{"formula": "(110) CuTe surface", "sg": "Fm-3m, cubic", "case": "3.8 Å thick film", "xc": "DFT-LDA", "remark": "doubtful: it includes the strain energy of another functional's geometry", "surface energy per unit area [J/m2]": 0.77}